Relaxed structures from a DFT study of the etch step (*O)SiF3 + HF(g) → *OH + SiF4(g) (HF breaking the last Si-O back bond; once the site has reacted with 2 HF) on α-quartz SiO2(10-10) with 7.6 vicinal silanols per nm²

They can include metastable forms, forms that only their symmetry keeps from distorting, and reference structures, such as a clean host or a free molecule. Many lattices were held, and may come from another functional. Learned potentials proposed many of the starting structures, and made any amorphous part.

A slab (4 F, 22 H, 69 O and 30 Si atoms), relaxed in r2SCAN+rVV10 with the first 50 atoms held:
125
Lattice="11.1211 0 0 0.9374 11.7659 0 0 0 25" pbc="T T F"
O 2.27 1.44 6
O 9.13 3.794 6
O 4.869 6.147 6
O 11.729 8.5 6
O 7.468 10.853 6
H 9.507 0.821 6.15
H 1.326 1.627 6.058
H 5.245 3.174 6.15
H 8.186 3.98 6.058
H 0.985 5.527 6.15
H 3.925 6.333 6.058
H 7.845 7.88 6.15
H 10.785 8.686 6.058
H 3.584 10.234 6.15
H 6.524 11.04 6.058
O 10.154 1.363 6.607
O 5.893 3.716 6.607
O 1.633 6.069 6.607
O 8.493 8.422 6.607
O 4.232 10.776 6.607
Si 2.844 0.477 7.166
Si 9.704 2.83 7.166
Si 5.443 5.183 7.166
Si 1.182 7.536 7.166
Si 8.042 9.889 7.166
O 4.239 1.069 7.729
O 11.099 3.422 7.729
O 6.838 5.776 7.729
O 2.577 8.129 7.729
O 9.437 10.482 7.729
O 1.736 0.404 8.335
O 8.596 2.757 8.335
O 4.335 5.111 8.335
O 11.195 7.464 8.335
O 6.935 9.817 8.335
O 6.589 1.14 8.897
O 2.328 3.493 8.897
O 9.188 5.846 8.897
O 4.928 8.199 8.897
O 11.788 10.553 8.897
Si 5.005 1.33 9.123
Si 0.744 3.684 9.123
Si 7.604 6.037 9.123
Si 3.343 8.39 9.123
Si 10.203 10.743 9.123
Si 8.002 1.723 9.425
Si 3.741 4.076 9.425
Si 10.601 6.429 9.425
Si 6.34 8.782 9.425
Si 2.079 11.135 9.425
O 9.014 0.485 9.651
O 4.736 2.829 9.657
O 0.479 5.185 9.656
O 7.343 7.544 9.652
O 3.089 9.901 9.65
O 4.483 0.278 10.232
O 0.212 2.607 10.203
O 7.048 4.986 10.215
O 2.791 7.355 10.228
O 9.583 9.687 10.178
O 1.052 0.149 10.844
O 7.775 2.49 10.817
O 3.597 4.902 10.809
O 10.368 7.214 10.808
O 6.092 9.549 10.825
Si 0.705 1.65 11.4
Si 7.472 3.971 11.396
Si 3.183 6.348 11.429
Si 9.944 8.666 11.379
Si 5.82 11.021 11.41
O 2.073 2.222 12.047
H 3.701 11.382 11.996
O 8.829 4.505 12.089
O 11.194 9.288 12.16
O 7.113 11.47 12.24
O 1.88 6.128 12.348
O 4.429 6.989 12.26
O 8.656 8.484 12.336
O 6.245 3.88 12.437
O 4.496 11.003 12.411
O 10.628 1.526 12.454
O 2.423 8.947 13.242
H 3.17 9.549 13.164
O 9.603 11.7 13.164
O 4.334 2.325 13.384
O 11.115 4.623 13.409
Si 7.106 0.148 13.492
Si 2.738 2.544 13.507
Si 9.525 4.842 13.51
O 6.757 7.073 13.481
Si 0.934 9.497 13.51
Si 10.099 0.547 13.637
Si 5.809 2.921 13.677
Si 1.449 5.291 13.666
Si 5.165 7.158 13.688
Si 8.266 7.64 13.669
O 6.853 1.701 13.792
O 0.937 11.08 13.842
O 2.494 4.084 13.899
O 9.257 6.388 13.863
H 4.793 11.369 13.92
O 4.855 8.586 14.429
O 2.158 1.518 14.604
O 8.972 3.859 14.687
O 4.69 5.977 14.708
O 11.454 8.595 14.728
O 7.721 11.004 14.804
F 5.147 11.445 14.812
O 10.088 1.374 15.019
H 1.271 1.605 14.976
H 9.67 2.26 15.008
H 8.04 3.913 14.969
O 1.597 6.198 14.991
H 1.14 7.067 15.016
O 8.538 8.531 14.986
H 10.508 8.641 14.964
H 8.211 9.464 15.001
O 6.023 3.725 15.063
H 5.544 4.58 15.118
H 3.798 6.04 15.09
H 6.802 11.086 15.117
Si 4.389 9.022 15.909
F 3.179 10.013 15.875
F 3.903 7.765 16.72
F 5.595 9.633 16.704

A slab (4 F, 22 H, 69 O and 30 Si atoms), relaxed in r2SCAN+rVV10 with the first 50 atoms held:
125
Lattice="11.1211 0 0 0.9374 11.7659 0 0 0 25" pbc="T T F"
O 2.27 1.44 6
O 9.13 3.794 6
O 4.869 6.147 6
O 11.729 8.5 6
O 7.468 10.853 6
H 9.507 0.821 6.15
H 1.326 1.627 6.058
H 5.245 3.174 6.15
H 8.186 3.98 6.058
H 0.985 5.527 6.15
H 3.925 6.333 6.058
H 7.845 7.88 6.15
H 10.785 8.686 6.058
H 3.584 10.234 6.15
H 6.524 11.04 6.058
O 10.154 1.363 6.607
O 5.893 3.716 6.607
O 1.633 6.069 6.607
O 8.493 8.422 6.607
O 4.232 10.776 6.607
Si 2.844 0.477 7.166
Si 9.704 2.83 7.166
Si 5.443 5.183 7.166
Si 1.182 7.536 7.166
Si 8.042 9.889 7.166
O 4.239 1.069 7.729
O 11.099 3.422 7.729
O 6.838 5.776 7.729
O 2.577 8.129 7.729
O 9.437 10.482 7.729
O 1.736 0.404 8.335
O 8.596 2.757 8.335
O 4.335 5.111 8.335
O 11.195 7.464 8.335
O 6.935 9.817 8.335
O 6.589 1.14 8.897
O 2.328 3.493 8.897
O 9.188 5.846 8.897
O 4.928 8.199 8.897
O 11.788 10.553 8.897
Si 5.005 1.33 9.123
Si 0.744 3.684 9.123
Si 7.604 6.037 9.123
Si 3.343 8.39 9.123
Si 10.203 10.743 9.123
Si 8.002 1.723 9.425
Si 3.741 4.076 9.425
Si 10.601 6.429 9.425
Si 6.34 8.782 9.425
Si 2.079 11.135 9.425
O 4.742 2.832 9.648
O 9.01 0.483 9.652
O 0.488 5.189 9.653
O 7.339 7.541 9.656
O 3.081 9.894 9.663
O 4.447 0.28 10.231
O 11.282 2.611 10.182
O 7.059 4.982 10.211
O 9.59 9.678 10.166
O 2.818 7.355 10.262
O 0.967 0.148 10.826
O 7.795 2.501 10.82
O 3.632 4.893 10.814
O 10.409 7.224 10.811
O 6.132 9.562 10.824
Si 0.704 1.658 11.362
Si 7.596 4.006 11.376
Si 3.279 6.345 11.442
Si 10.023 8.695 11.367
Si 5.929 11.06 11.384
O 2.11 2.287 11.863
O 9.009 4.553 11.937
O 7.308 11.64 11.973
O 11.301 9.347 12.085
O 4.598 6.993 12.166
O 8.77 8.545 12.37
O 10.738 1.587 12.541
O 2.116 6.101 12.522
H 3.033 9.742 12.499
O 6.502 4.009 12.553
O 4.819 10.832 12.577
O 4.488 2.42 12.975
O 2.582 9.161 13.127
O 9.663 11.746 13.108
H 4.494 11.557 13.16
Si 2.903 2.452 13.266
O 11.24 4.596 13.292
Si 7.155 0.182 13.361
Si 9.664 4.854 13.389
Si 1.041 9.541 13.442
O 6.89 7.113 13.46
H 5.044 9.523 13.533
Si 5.878 2.955 13.615
Si 5.301 7.198 13.598
Si 10.13 0.582 13.665
Si 1.575 5.156 13.732
Si 8.408 7.654 13.673
O 6.863 1.697 13.814
O 9.383 6.384 13.802
O 0.945 11.097 13.88
O 2.504 3.843 13.966
O 2.687 1.098 14.147
O 5 8.762 14.197
O 9.058 3.859 14.535
O 7.641 10.909 14.527
O 11.671 8.521 14.607
H 1.918 0.86 14.677
O 4.768 6.16 14.713
H 8.193 4.045 14.926
H 6.756 10.981 14.937
H 9.681 2.263 15.035
O 8.677 8.514 15.012
H 10.768 8.599 14.958
H 8.331 9.434 14.988
O 10.019 1.348 15.069
O 5.791 3.665 15.057
H 5.37 4.546 15.087
O 1.605 5.968 15.116
H 1.317 6.9 15.096
H 3.991 6.447 15.231
F 5.164 10.773 15.351
F 3.384 8.047 15.815
Si 4.277 9.418 15.761
F 2.985 10.338 15.95
F 5.198 9.051 16.995

A slab (4 F, 22 H, 69 O and 30 Si atoms), relaxed in r2SCAN+rVV10 with the first 50 atoms held:
125
Lattice="11.1211 0 0 0.9374 11.7659 0 0 0 25" pbc="T T F"
O 2.27 1.44 6
O 9.13 3.794 6
O 4.869 6.147 6
O 11.729 8.5 6
O 7.468 10.853 6
H 9.507 0.821 6.15
H 1.326 1.627 6.058
H 5.245 3.174 6.15
H 8.186 3.98 6.058
H 0.985 5.527 6.15
H 3.925 6.333 6.058
H 7.845 7.88 6.15
H 10.785 8.686 6.058
H 3.584 10.234 6.15
H 6.524 11.04 6.058
O 10.154 1.363 6.607
O 5.893 3.716 6.607
O 1.633 6.069 6.607
O 8.493 8.422 6.607
O 4.232 10.776 6.607
Si 2.844 0.477 7.166
Si 9.704 2.83 7.166
Si 5.443 5.183 7.166
Si 1.182 7.536 7.166
Si 8.042 9.889 7.166
O 4.239 1.069 7.729
O 11.099 3.422 7.729
O 6.838 5.776 7.729
O 2.577 8.129 7.729
O 9.437 10.482 7.729
O 1.736 0.404 8.335
O 8.596 2.757 8.335
O 4.335 5.111 8.335
O 11.195 7.464 8.335
O 6.935 9.817 8.335
O 6.589 1.14 8.897
O 2.328 3.493 8.897
O 9.188 5.846 8.897
O 4.928 8.199 8.897
O 11.788 10.553 8.897
Si 5.005 1.33 9.123
Si 0.744 3.684 9.123
Si 7.604 6.037 9.123
Si 3.343 8.39 9.123
Si 10.203 10.743 9.123
Si 8.002 1.723 9.425
Si 3.741 4.076 9.425
Si 10.601 6.429 9.425
Si 6.34 8.782 9.425
Si 2.079 11.135 9.425
O 4.744 2.833 9.645
O 9.01 0.483 9.652
O 0.486 5.188 9.654
O 7.34 7.542 9.654
O 3.08 9.894 9.66
O 4.446 0.287 10.227
O 11.279 2.616 10.188
O 7.076 4.98 10.217
O 2.816 7.348 10.249
O 9.591 9.687 10.18
O 0.959 0.148 10.825
O 7.813 2.499 10.823
O 3.624 4.88 10.815
O 10.403 7.226 10.809
O 6.11 9.572 10.82
Si 0.659 1.645 11.371
Si 7.598 4 11.384
Si 3.282 6.341 11.431
Si 9.961 8.675 11.38
Si 5.868 11.057 11.397
O 2.039 2.273 11.941
O 9 4.542 11.985
O 7.225 11.626 12.057
O 4.594 6.959 12.161
O 11.198 9.316 12.18
O 8.664 8.481 12.321
O 10.642 1.537 12.502
O 6.464 3.972 12.519
O 2.069 6.093 12.462
O 4.68 10.88 12.517
H 3.045 9.732 12.627
O 4.454 2.381 13.01
H 4.38 11.616 13.087
O 2.529 9.116 13.169
O 9.588 11.706 13.218
Si 2.875 2.468 13.311
Si 7.077 0.187 13.432
O 11.242 4.588 13.386
Si 9.662 4.868 13.429
O 6.908 6.866 13.481
Si 1.001 9.525 13.485
H 4.932 9.465 13.515
Si 5.841 2.969 13.62
Si 5.328 7.221 13.588
Si 8.349 7.592 13.647
Si 10.08 0.565 13.678
Si 1.588 5.188 13.717
O 9.451 6.42 13.796
O 6.829 1.716 13.865
O 0.924 11.097 13.902
O 2.538 3.896 13.972
O 5.248 8.755 14.102
O 2.629 1.163 14.267
H 1.761 0.95 14.629
O 9.033 3.902 14.589
O 7.529 10.951 14.628
O 4.702 6.231 14.73
O 11.65 8.549 14.703
H 8.142 4.07 14.925
H 9.679 2.285 15.032
O 5.738 3.734 15.03
H 5.327 4.625 15.031
H 3.772 6.351 14.996
H 1.32 6.969 15.041
O 8.593 8.499 14.963
H 10.713 8.561 14.965
H 8.187 9.391 14.957
H 6.633 11.027 14.981
O 10.039 1.377 15.063
O 1.729 6.078 15.061
F 4.965 10.708 15.963
F 3.365 8.673 16.188
F 5.88 8.442 16.801
Si 4.637 9.381 16.752
F 4.311 9.823 18.217

A slab (4 F, 22 H, 69 O and 30 Si atoms), relaxed in r2SCAN+rVV10 with the first 50 atoms held:
125
Lattice="11.1211 0 0 0.9374 11.7659 0 0 0 25" pbc="T T F"
O 2.27 1.44 6
O 9.13 3.794 6
O 4.869 6.147 6
O 11.729 8.5 6
O 7.468 10.853 6
H 9.507 0.821 6.15
H 1.326 1.627 6.058
H 5.245 3.174 6.15
H 8.186 3.98 6.058
H 0.985 5.527 6.15
H 3.925 6.333 6.058
H 7.845 7.88 6.15
H 10.785 8.686 6.058
H 3.584 10.234 6.15
H 6.524 11.04 6.058
O 10.154 1.363 6.607
O 5.893 3.716 6.607
O 1.633 6.069 6.607
O 8.493 8.422 6.607
O 4.232 10.776 6.607
Si 2.844 0.477 7.166
Si 9.704 2.83 7.166
Si 5.443 5.183 7.166
Si 1.182 7.536 7.166
Si 8.042 9.889 7.166
O 4.239 1.069 7.729
O 11.099 3.422 7.729
O 6.838 5.776 7.729
O 2.577 8.129 7.729
O 9.437 10.482 7.729
O 1.736 0.404 8.335
O 8.596 2.757 8.335
O 4.335 5.111 8.335
O 11.195 7.464 8.335
O 6.935 9.817 8.335
O 6.589 1.14 8.897
O 2.328 3.493 8.897
O 9.188 5.846 8.897
O 4.928 8.199 8.897
O 11.788 10.553 8.897
Si 5.005 1.33 9.123
Si 0.744 3.684 9.123
Si 7.604 6.037 9.123
Si 3.343 8.39 9.123
Si 10.203 10.743 9.123
Si 8.002 1.723 9.425
Si 3.741 4.076 9.425
Si 10.601 6.429 9.425
Si 6.34 8.782 9.425
Si 2.079 11.135 9.425
O 9.01 0.484 9.651
O 4.74 2.831 9.658
O 0.486 5.19 9.65
O 7.342 7.542 9.654
O 3.088 9.898 9.654
O 4.45 0.266 10.205
O 0.208 2.624 10.22
O 7.071 4.992 10.231
O 2.818 7.354 10.242
O 9.582 9.683 10.173
O 0.965 0.146 10.827
O 7.788 2.5 10.818
O 3.611 4.897 10.816
O 10.373 7.216 10.81
O 6.091 9.544 10.822
Si 0.721 1.646 11.403
Si 7.537 3.986 11.403
Si 3.206 6.34 11.432
Si 9.982 8.681 11.371
Si 5.843 11.032 11.379
O 2.126 2.219 11.971
O 8.916 4.507 12.071
O 11.276 9.303 12.092
O 7.175 11.564 12.086
O 4.452 6.958 12.301
O 1.909 6.159 12.368
O 8.718 8.528 12.367
H 3.82 10.454 12.381
O 10.705 1.581 12.538
O 6.343 3.946 12.487
O 4.651 10.971 12.508
O 2.576 9.297 12.97
O 9.649 11.678 13.016
O 4.429 2.315 13.297
Si 7.166 0.156 13.363
Si 2.824 2.501 13.413
Si 1.034 9.568 13.41
O 11.154 4.685 13.477
Si 9.557 4.862 13.517
Si 10.08 0.572 13.647
O 6.76 7.264 13.585
H 3.204 8.965 13.635
O 6.943 1.701 13.728
Si 5.889 2.909 13.657
Si 1.527 5.263 13.669
Si 5.176 7.116 13.73
Si 8.324 7.711 13.712
O 2.563 4.043 13.814
O 9.23 6.398 13.865
O 0.888 11.088 13.9
H 4.881 11.221 13.856
O 2.164 1.532 14.515
O 4.598 8.467 14.504
O 11.736 8.54 14.616
O 7.701 10.982 14.636
O 8.985 3.888 14.687
O 4.794 5.899 14.741
F 5.062 11.391 14.835
H 2.711 0.875 14.962
O 9.804 1.303 15.039
H 9.541 2.243 15.02
H 8.049 3.929 14.958
O 1.803 6.15 15
H 1.366 7.029 15.015
O 8.686 8.583 15.021
H 10.839 8.627 14.985
H 8.341 9.506 15.028
H 6.806 11.121 14.996
O 6.064 3.635 15.094
H 3.872 5.887 15.062
H 5.607 4.499 15.163
Si 4.447 8.9 16.059
F 3.252 9.902 16.17
F 5.781 9.5 16.614
F 4.096 7.654 16.942

A slab (4 F, 22 H, 69 O and 30 Si atoms), relaxed in r2SCAN+rVV10 with the first 50 atoms held:
125
Lattice="11.1211 0 0 0.9374 11.7659 0 0 0 25" pbc="T T F"
O 2.27 1.44 6
O 9.13 3.794 6
O 4.869 6.147 6
O 11.729 8.5 6
O 7.468 10.853 6
H 9.507 0.821 6.15
H 1.326 1.627 6.058
H 5.245 3.174 6.15
H 8.186 3.98 6.058
H 0.985 5.527 6.15
H 3.925 6.333 6.058
H 7.845 7.88 6.15
H 10.785 8.686 6.058
H 3.584 10.234 6.15
H 6.524 11.04 6.058
O 10.154 1.363 6.607
O 5.893 3.716 6.607
O 1.633 6.069 6.607
O 8.493 8.422 6.607
O 4.232 10.776 6.607
Si 2.844 0.477 7.166
Si 9.704 2.83 7.166
Si 5.443 5.183 7.166
Si 1.182 7.536 7.166
Si 8.042 9.889 7.166
O 4.239 1.069 7.729
O 11.099 3.422 7.729
O 6.838 5.776 7.729
O 2.577 8.129 7.729
O 9.437 10.482 7.729
O 1.736 0.404 8.335
O 8.596 2.757 8.335
O 4.335 5.111 8.335
O 11.195 7.464 8.335
O 6.935 9.817 8.335
O 6.589 1.14 8.897
O 2.328 3.493 8.897
O 9.188 5.846 8.897
O 4.928 8.199 8.897
O 11.788 10.553 8.897
Si 5.005 1.33 9.123
Si 0.744 3.684 9.123
Si 7.604 6.037 9.123
Si 3.343 8.39 9.123
Si 10.203 10.743 9.123
Si 8.002 1.723 9.425
Si 3.741 4.076 9.425
Si 10.601 6.429 9.425
Si 6.34 8.782 9.425
Si 2.079 11.135 9.425
O 9.014 0.485 9.648
O 4.736 2.828 9.658
O 0.482 5.186 9.654
O 7.342 7.544 9.652
O 3.089 9.901 9.652
O 4.473 0.275 10.224
O 11.312 2.606 10.197
O 7.061 4.985 10.217
O 2.793 7.356 10.233
O 9.593 9.687 10.183
O 1.041 0.15 10.844
O 7.78 2.491 10.818
O 3.612 4.904 10.809
O 10.367 7.213 10.807
O 6.091 9.548 10.825
Si 0.706 1.658 11.396
Si 7.519 3.98 11.393
Si 3.196 6.348 11.43
Si 9.955 8.667 11.383
Si 5.826 11.024 11.398
O 2.101 2.262 11.957
H 3.719 11.416 12.025
O 8.897 4.503 12.054
O 11.215 9.264 12.168
O 7.115 11.489 12.217
O 4.443 6.999 12.255
O 8.661 8.498 12.336
O 1.905 6.114 12.362
O 4.51 11.002 12.416
O 10.689 1.544 12.514
O 6.319 3.922 12.465
O 9.625 11.695 13.04
H 3.151 9.555 13.107
O 4.39 2.337 13.292
O 2.433 8.945 13.304
Si 7.15 0.155 13.442
Si 2.79 2.528 13.408
O 11.147 4.621 13.432
Si 9.558 4.846 13.493
O 6.775 7.055 13.471
Si 0.928 9.48 13.534
Si 10.087 0.542 13.647
Si 5.852 2.927 13.659
Si 1.492 5.26 13.676
Si 5.185 7.164 13.679
Si 8.28 7.636 13.659
O 6.887 1.702 13.776
O 9.286 6.394 13.831
O 2.533 4.043 13.886
O 0.896 11.054 13.883
H 4.85 11.402 13.861
O 2.092 1.434 14.367
O 4.904 8.611 14.403
O 8.967 3.881 14.665
O 4.696 6.003 14.715
O 11.467 8.544 14.737
O 7.786 11.003 14.759
F 5.183 11.563 14.761
O 9.853 1.299 15.036
H 9.554 2.227 15.008
H 8.042 3.963 14.954
O 1.677 6.162 15.004
H 1.209 7.024 15.037
O 8.542 8.513 14.988
H 10.523 8.582 14.98
H 8.245 9.456 14.987
H 2.529 1.085 15.148
O 5.987 3.705 15.07
H 5.516 4.565 15.11
H 3.787 6.059 15.062
H 6.898 11.121 15.132
F 3.267 10.111 15.828
Si 4.441 9.074 15.871
F 5.659 9.692 16.646
F 3.923 7.853 16.711

A slab (4 F, 22 H, 69 O and 30 Si atoms), relaxed in r2SCAN+rVV10 with the first 50 atoms held:
125
Lattice="11.1211 0 0 0.9374 11.7659 0 0 0 25" pbc="T T F"
O 2.27 1.44 6
O 9.13 3.794 6
O 4.869 6.147 6
O 11.729 8.5 6
O 7.468 10.853 6
H 9.507 0.821 6.15
H 1.326 1.627 6.058
H 5.245 3.174 6.15
H 8.186 3.98 6.058
H 0.985 5.527 6.15
H 3.925 6.333 6.058
H 7.845 7.88 6.15
H 10.785 8.686 6.058
H 3.584 10.234 6.15
H 6.524 11.04 6.058
O 10.154 1.363 6.607
O 5.893 3.716 6.607
O 1.633 6.069 6.607
O 8.493 8.422 6.607
O 4.232 10.776 6.607
Si 2.844 0.477 7.166
Si 9.704 2.83 7.166
Si 5.443 5.183 7.166
Si 1.182 7.536 7.166
Si 8.042 9.889 7.166
O 4.239 1.069 7.729
O 11.099 3.422 7.729
O 6.838 5.776 7.729
O 2.577 8.129 7.729
O 9.437 10.482 7.729
O 1.736 0.404 8.335
O 8.596 2.757 8.335
O 4.335 5.111 8.335
O 11.195 7.464 8.335
O 6.935 9.817 8.335
O 6.589 1.14 8.897
O 2.328 3.493 8.897
O 9.188 5.846 8.897
O 4.928 8.199 8.897
O 11.788 10.553 8.897
Si 5.005 1.33 9.123
Si 0.744 3.684 9.123
Si 7.604 6.037 9.123
Si 3.343 8.39 9.123
Si 10.203 10.743 9.123
Si 8.002 1.723 9.425
Si 3.741 4.076 9.425
Si 10.601 6.429 9.425
Si 6.34 8.782 9.425
Si 2.079 11.135 9.425
O 9.015 0.486 9.65
O 4.738 2.831 9.658
O 0.481 5.186 9.652
O 7.345 7.543 9.65
O 3.084 9.898 9.652
O 4.466 0.281 10.223
O 0.235 2.638 10.247
O 7.049 4.985 10.211
O 2.785 7.348 10.223
O 9.595 9.688 10.184
O 0.982 0.144 10.831
O 7.8 2.505 10.816
O 3.574 4.883 10.815
O 10.383 7.215 10.811
O 6.106 9.548 10.826
Si 0.62 1.612 11.424
Si 7.496 3.985 11.393
Si 3.185 6.341 11.418
Si 9.973 8.673 11.38
Si 5.807 11.022 11.408
O 8.841 4.549 12.09
O 11.242 9.293 12.146
O 7.151 11.529 12.143
O 1.967 2.072 12.21
O 4.457 6.963 12.215
H 3.853 11.631 12.194
O 8.692 8.504 12.347
O 10.479 1.491 12.408
O 6.272 3.902 12.434
O 1.9 6.143 12.368
O 4.511 10.954 12.405
H 3.167 9.638 12.934
O 4.355 2.349 13.315
O 2.494 9.036 13.297
O 9.531 11.628 13.297
O 11.121 4.63 13.413
O 6.806 6.982 13.406
Si 7.016 0.152 13.491
Si 2.774 2.532 13.537
Si 9.534 4.881 13.514
Si 0.975 9.534 13.494
Si 5.223 7.176 13.617
Si 10.027 0.543 13.651
Si 5.821 2.948 13.665
Si 1.456 5.291 13.671
Si 8.27 7.645 13.657
O 6.855 1.722 13.803
O 0.926 11.12 13.832
O 2.485 4.064 13.893
O 9.31 6.433 13.884
O 5.025 8.669 14.24
O 8.968 3.903 14.689
O 4.694 6.101 14.73
O 11.518 8.625 14.721
O 7.411 11.029 14.742
O 2.422 1.547 14.794
O 10.092 1.405 15.01
H 9.68 2.293 15.004
O 5.969 3.771 15.047
H 8.04 3.972 14.977
O 1.622 6.179 15.006
H 3.774 6.175 15.042
H 1.203 7.064 15.036
O 8.424 8.554 14.981
H 10.581 8.684 14.972
H 7.997 9.439 15.012
H 1.513 1.355 15.062
H 5.499 4.632 15.085
H 6.727 11.452 15.298
F 3.634 10.595 15.361
H 3.716 0.949 15.568
Si 4.407 9.252 15.595
F 4.58 0.766 15.94
F 3.414 8.239 16.27
F 5.56 9.547 16.616
